non-crystalline Sn₀.₃₆Al₀.₃₄Zn₀.₂₅Si₀.₀₅Ox / r2SCAN with HSE06's shift (remark: a learned potential made the glass) / refractive index at 633 nm: 1.887